We ran DFT-HSE06 on the (11-20) surface of Au2SnSb (R3m) (4.1 Å film) and found that its workfunction is 4.68 eV.
We ran WC on the (110) surface of MgAg8Sn2 (C2/m) (7.9 Å film) and found that its workfunction is 4.08 eV.
When a (001)-oriented slab of Fe4Co3 (around 10 Å thick, {100} surface in the parent cubic setting, substitutional Ru on the outermost Fe sites) is calculated with DFT-HSE06 (remark: doubtful), the workfunction is 4.12 eV.
When the (100) surface of Ti3Co (Imm2) (8.6 Å film) is calculated with DFT-PBEsol, the workfunction is 3.65 eV.
We ran DFT-PBEsol on the (11-20) facet of ZrCrAlC (P-6m2, No. 187) (4.6 Å thick layer) and found that its workfunction is 3.40 eV.
When the (001) facet of AgCu (Cmmm, No. 65) (12.4 Å thick layer) is calculated with DFT-HSE06, the workfunction is 3.98 eV.
We ran DFT-HSE06 on the (010) facet of CoCu7 (P21/m, No. 11) (3.7 Å thick layer) (remark: doubtful) and found that its workfunction is 4.17 eV.
We ran optB86b-vdW on the (110) facet of HgTl (Pm-3m, No. 221) (13.3 Å thick layer) (remark: doubtful) and found that its workfunction is 3.81 eV.
When the (001) facet of Hf2Ta2C3 (C2/m, No. 12) (5.3 Å thick layer) is calculated with DFT-PBEsol, the workfunction is 3.92 eV.
We ran AM05 on the (100) surface of LaFeGe3 (I4mm) (8.6 Å film) and found that its workfunction is 3.66 eV.
We ran v2-sregTM on the (11-20) facet of Hf4C2AsSe (P-6m2, No. 187) (6.8 Å thick layer) and found that its workfunction is 3.94 eV.
We ran DFT-PBEsol on the (11-20) facet of V2RhC (P63/mmc, No. 194) (4.2 Å thick layer) and found that its workfunction is 4.30 eV.
We ran SCAN+rVV10 on the (11-20) surface of NaIrS2 (P-3m1) (5.4 Å film) and found that its workfunction is 4.58 eV.
We ran DFT-r2SCAN on the (001) surface of CeSb (Fm-3m) (15.7 Å film) and found that its workfunction is 3.84 eV.
When the (100) facet of Cr3Rh4 (C2/m, No. 12) (8.2 Å thick layer) is calculated with DFT-PBEsol (remark: doubtful), the workfunction is 4.48 eV.
When the (100) facet of Ta5Ga3 (I4/mcm, No. 140) (10.2 Å thick layer) is calculated with DFT-r2SCAN, the workfunction is 4.46 eV.